trigonal ScInAl2O6 (P-3m1) was studied in PBE, where its volume equals 10.9 Å³/atom.
rhombohedral Sc4InN5 (R-3m) was studied in PET-OMat-S (machine-learned potential), where its energy of formation equals -1.51 eV/atom.
CuAl4 (C2/m) (at 10 GPa) was studied in EAM (force field), where its volume equals 14.1 Å³/atom.
A two-dimensional (2D) nanosheet of LaLuGeI2 (biaxially strained in plane by +1.2%) was studied in HSE06@PBE (remark: doubtful), where its electron affinity equals 3.97 eV.